Simulation summary

With rev-vdW-DF2, we obtain for B substituting for C (next to 3 Hf and 3 Zr) in Hf3Zr2C2N3 in Cm (1 in 6) (remark: doubtful: it includes the strain energy of another functional's geometry) a ΔE_sub of 1.00 eV.
With PBEsol+DMFT, we obtain for Co2 Ge1 Pt2 Si1 in P4mm a long-time d-shell moment in the paramagnet (maximum over sites) of 0.342 μB and a max. d-shell μ_inst of 1.405 μB.
Calculations on Cl2 H4 O2 V1 in C2/m with DD-r2SCANH (remark: not the ground state) yield a calculated band gap Eg of 5.56 eV.
With SevenNet-l3i5+D3(BJ) (machine-learned potential), we obtain for the (010) surface of Cd3Hg2STe4 in P1 (9.0 Å film) a surface energy per unit area of 0.31 J/m^2.
With LDA, we obtain for a gallium atom occupying a boron lattice site in Al2 As3 B1 in I-4m2 (1/5 substitution) (remark: doubtful: it includes the strain energy of another functional's geometry) a ΔE_sub of -2.04 eV.
Calculations on a germanium atom occupying a silicon lattice site in O3 Si1 Sr1 in Pna2_1 (1/8 substitution) with r2SCAN+rVV10 yield a ΔE_sub of 3.80 eV.
Calculations on the Mo1 Nb4 (110) surface in I4/m (thickness t = 10.3 Å) with r²SCAN yield a workfunction of 3.69 eV.
With r2SCAN+D3(BJ), we obtain for Bi6 S4 Se2 Te3 in Cm an E_form of -0.34 eV per atom.
Calculations on Ta substituting for Rh in NbRh3 in Pm-3m (3.7% Ta) with r²SCAN yield a DOS near EF (about ±0.4 eV) of 0.605 states/eV per atom.
Calculations on Ag1 Cl7 Rb2 in C2/m with LDA yield a calculated min. direct gap of 0.658 eV.
Calculations on AuBiTe in P213 with GGA-PBEsol yield a frequency of the lowest Γ-point optical mode (negative values denote imaginary frequencies) of 34.21 cm⁻¹.
With evGW0@r2SCAN, we obtain for Zn3Cd2HgTe6 in Cm a calculated band gap Eg of 1.57 eV.
Calculations on Cr3 Nb2 Ta2 in P3m1 with MS-B86bl (remark: doubtful: it includes the strain energy of another functional's geometry) yield a formation energy referenced to the P6/mmm phases of Ta4Cr3 and Nb4Cr3 of 0.101 meV per atom.
With GGA-PBEsol, we obtain for the F4 Fr2 Mg1 (100) surface in I4/mmm (thickness t = 4.2 Å) a CBM depth below vacuum of 1.22 eV.
Calculations on a neutral Zn-on-La antisite (14-fold site) in Mg3La4Zn in P4/mmm (32-atom cell) with SG4 yield a DOS near EF (about ±0.4 eV) of 1.053 states/eV per atom.
With HSE, we obtain for the Ag1 Al3 Ga2 (010) surface in C2/m (thickness t = 4.3 Å) (remark: doubtful: it includes the strain energy of another functional's geometry) a surface energy per unit area of 0.79 J/m^2.